Calculations on rhombohedral Li2CaPbCl6 (No. 146) with r²SCAN yield a r2SCAN gap without the coupling of 4.55 eV.
With r²SCAN, we obtain for BaAuZnGe2 (I-4m2) a mean Bader charge (Ba) of 1.26 e, a mean Bader charge (Au) of -0.75 e, a mean Bader charge (Zn) of 0.23 e and a mean Bader charge (Ge) of -0.37 e.
With r²SCAN shifted to the HSE06 gap, we obtain for trigonal PdAs2O6 (No. 162) an onset of direct absorption at 1 per μm of 3.53 eV, a calculated onset above band gap of 0.07 eV, an onset of direct absorption at 10 per μm of 3.58 eV, a direct absorption at 589 nm of 0.00 per μm and an efficiency of an ideal solar cell 0.5 μm thick by direct absorption of 1.1 %.
With r²SCAN, we obtain for monoclinic RhGeSe (No. 4) an elastic constant (C11) of 236 GPa, an elastic constant (C12) of 71.4 GPa, an elastic constant (C13) of 73.9 GPa, an elastic constant (C22) of 278 GPa, an elastic constant (C23) of 66.0 GPa and an elastic constant (C33) of 239 GPa.
Calculations on Co6OF11 (Cm) with r²SCAN+U yield a field gradient Vzz (O) of -3.40 ×10²¹ V/m², a field gradient's asymmetry (O) of 0.36, a quadrupole coupling size (O) of 2.10 MHz and a highest NQR line (O) of 0.616 MHz.
With r²SCAN, we obtain for monoclinic La3Rh4Al7 (No. 12) an electrons per atom (filled shells, Al 3p) of 2.0 and a band centre from the Fermi level (filled shells, Al 3p) of -3.08 eV.
With r²SCAN, we obtain for trigonal Er2CF2 (No. 164) an energy of formation of -2.8 eV per atom.
With r²SCAN, we obtain for monoclinic Sc2Mo2C3 (No. 12) a permittivity at 633 nm (ε1) of 6.3 and a permittivity at 633 nm (ε2) of 18.
With HSE06, we obtain for monoclinic Ca3Th2HfP6 (No. 12) a calculated least direct gap of 1.11 eV, a calculated band gap with spin-orbit coupling of 0.42 eV and a calculated least direct gap with spin-orbit coupling of 1.01 eV.
Calculations on rhombohedral BaPd4O8 (No. 166) with r²SCAN yield an electron mass (in the ab plane) of 4.5 m_e and an electron mass (along c) of 25 m_e.
Calculations on monoclinic KYb(NH2)4 (No. 15) with r²SCAN yield a mean electron mass of 31.00 electron masses.
Calculations on orthorhombic LiCaUS4 (No. 74) with r²SCAN+rVV10 yield an energy above hull of 61 meV/atom, a cohesive energy of 4.94 eV/atom, a density of 3.94 g/cm³ and a formation energy with spin-orbit coupling of -1.793 eV/atom.
With r²SCAN, we obtain for triclinic MoGaAl (No. 1) a colour CIELAB (L*) of 76, a colour CIELAB (a*) of -1, a colour CIELAB (b*) of 4 and a colour CIELAB (C*) of 5.
With r²SCAN, we obtain for tetragonal ZrTi4 (No. 87) an interband ε2 (0.5 eV) of 103, an interband ε2 (0.75 eV) of 47, an interband ε2 (1 eV) of 39, an interband ε2 (1.25 eV) of 34, an interband ε2 (1.5 eV) of 26 and an interband ε2 (2 eV) of 19.
Calculations on monoclinic La4MgTe7 (No. 8) with r²SCAN+rVV10 yield a field gradient Vzz (Mg) of -0.58 ×10²¹ V/m², a field gradient's asymmetry (Mg) of 0.34, a quadrupole coupling size (Mg) of 2.78 MHz and a highest NQR line (Mg) of 0.817 MHz.
With r²SCAN+rVV10, we obtain for monoclinic C13H13NOS (No. 7) a distance to the next valence band of 0.00 eV.
With r²SCAN, we obtain for SrMnGe2 (P21/m) a bulk modulus of 55 GPa.
With r²SCAN, we obtain for monoclinic Ca2(BO3)Cl (No. 14) a mean electron mass of 0.51 electron masses.
Calculations on orthorhombic U3Fe4Ge4 (No. 71) with r²SCAN yield a magnetisation of 0.14 T and a spin polarisation at Fermi level of -57 %.
Calculations on monoclinic NaCu2HgCl6 (No. 15) with r²SCAN+U+rVV10 yield an energy of formation of -1.0 eV per atom.
With r²SCAN+rVV10, we obtain for LiCl5 (Cm) an electron mass within layers of 6.8 m_e, an electron density of states mass of 2.8 m_e, an effective density of conduction states at 300 K of 1.2e+20 per cm³, a distance to the next conduction band of 0.93 eV, a hole mass of 3.4 m_e and a hole mass within layers of 2.6 m_e.
Calculations on tetragonal Hf2FePdSb2 (No. 122) with r²SCAN yield a mean electron mass of 1.10 electron masses.
With r²SCAN, we obtain for Nb2B (I4/mcm) a permittivity at 633 nm (ε1) of 4.6 and a permittivity at 633 nm (ε2) of 28.
With r²SCAN, we obtain for MoNi3P2 (Pmc21) a unscreened plasma energy of free electrons of 2.07 eV, a least unscreened plasma energy over polarisations of 1.27 eV, a lowest plasmon of 22.46 eV, a sunlight absorbed by an opaque piece of 46 %, a daylight through a 10 nm film of 23 % and a width of hyperbolic range of 0.00 eV.
Calculations on monoclinic Sr2GaBr (No. 11) with r²SCAN+rVV10 yield an electrons per atom (filled shells, Ga 4s) of 1.4, a band centre from the Fermi level (filled shells, Ga 4s) of -5.82 eV, an electrons per atom (filled shells, Ga 4p) of 3.2, a band centre from the Fermi level (filled shells, Ga 4p) of -1.33 eV, an electrons per atom (filled shells, Br 4p) of 5.7 and a band centre from the Fermi level (filled shells, Br 4p) of -6.22 eV.
With r²SCAN, we obtain for tetragonal Mg2NbIn4 (No. 139) an electrons per atom (filled shells, Nb 4d) of 4.8, a band centre from the Fermi level (filled shells, Nb 4d) of -2.11 eV, an electrons per atom (filled shells, In 5s) of 1.2, a band centre from the Fermi level (filled shells, In 5s) of -6.20 eV, an electrons per atom (filled shells, In 5p) of 2.4 and a band centre from the Fermi level (filled shells, In 5p) of -3.32 eV.
With r²SCAN, we obtain for Ir2PdAl3 (P4/mmm) (remark: metallic, and in good metals electrons carry most of the heat) an electronic thermal conductivity by Wiedemann Franz at 300 K of 120 W/(m K), a bulk over shear modulus of 2.02, a longitudinal sound speed of 5.58 km/s, a transverse sound speed of 3.05 km/s, a mean sound speed of 3.40 km/s, a Debye temperature of 423 K and a minimum lattice thermal conductivity of 1.1 W/(m K).
Calculations on Rb3Sr2NpO6 (C2/m) with r²SCAN+U yield an energy above hull of 0.0 meV/atom and a density of 5.67 g/cm³.
With r²SCAN, we obtain for hexagonal ScZrIn (No. 194) a reflectance (450 nm) of 44 %, a reflectance (550 nm) of 46 %, a reflectance (633 nm) of 47 % and a reflectance (650 nm) of 48 %.
Calculations on tetragonal Y2Cu3AgGa4 (No. 115) with r²SCAN yield a permittivity at 633 nm (ε1) of -9.9 and a permittivity at 633 nm (ε2) of 11.
With r²SCAN+rVV10 shifted to the HSE06 gap, we obtain for Ba(PF6)2 (P1) an onset of direct absorption at 1 per μm of 10.73 eV, a calculated onset above band gap of 0.69 eV, an onset of direct absorption at 10 per μm of 11.13 eV, a direct absorption at 589 nm of 0.00 per μm and an efficiency of an ideal solar cell 0.5 μm thick by direct absorption of 0.0 %.
Calculations on orthorhombic Mg4RhSn2 (No. 65) with r²SCAN yield a plasma frequency of 4.54 eV, a rms Fermi velocity of 7.68 ×10⁵ m/s, a resistivity times mean free path of 19.5 ×10⁻¹⁶ Ω m², a lowest plasma frequency of 3.52 eV, a highest plasma frequency of 5.80 eV and a resistivity times mean free path along best axis of 12.7 ×10⁻¹⁶ Ω m².